{"compound": "tetragonal BaSr2GaO", "space_group": "P4/mmm, no. 123", "method": "r²SCAN+rVV10", "formation energy [eV/atom]": -1.37}
{"compound": "tetragonal Ba2CrSnO6", "space_group": "I4/mmm, no. 139", "method": "r²SCAN+U", "formation energy [eV/atom]": -2.53}
{"compound": "tetragonal CaNiRuGa2", "space_group": "I-4m2, no. 119", "method": "DFT-r2SCAN", "formation energy [eV/atom]": -0.43}
{"compound": "Pu2MnH6", "space_group": "Fm-3m", "method": "DFT-r2SCAN", "formation energy [eV/atom]": -0.46}
{"compound": "monoclinic Sr3Co2Ga3", "space_group": "C2/m, no. 12", "method": "DFT-r2SCAN", "formation energy [eV/atom]": -0.21}
{"compound": "trigonal NiRhRuO6", "space_group": "P-31c, no. 163", "method": "r²SCAN+U", "formation energy [eV/atom]": -1.00}
{"compound": "rhombohedral YPd2Ga", "space_group": "R-3m, no. 166", "method": "DFT-r2SCAN", "formation energy [eV/atom]": -0.86}
{"compound": "tetragonal Y2NiRh3Ge4", "space_group": "P-4m2, no. 115", "method": "DFT-r2SCAN", "formation energy [eV/atom]": -0.88}